r2SCAN on r2SCAN+rVV10 geometries run on a-GeSe2, reaction Se-Se + H2S → Se-SH + H-Se of one molecule with one Se-Se bond, lowest value found among bonds of this type (remark: the same calculation in r2SCAN+rVV10 missed its lab check on reaction energies; a learned potential made the glass) finished: reaction energy (from the free gas and the empty glass, negative if favourable) = 0.22 eV
optB88-vdW//rev-vdW-DF2 run on reaction Mo((CH3)3CN)2(N(CH3)2)2(g) + 2 SiH4(g) → MoSi2(s) + 2 CH3C(CH2)CH3(g) + 2 CH3NCH2(g) + 6 H2(g) + N2(g) (remark: this method missed its lab check, putting depositions too far uphill) finished: electronic reaction energy = 2.68 eV, reaction free energy with each gas at 1 bar (200 °C) = -3.31 eV, reaction free energy with each gas at 1 bar (300 °C) = -4.37 eV, reaction free energy with each gas at 1 bar (400 °C) = -5.45 eV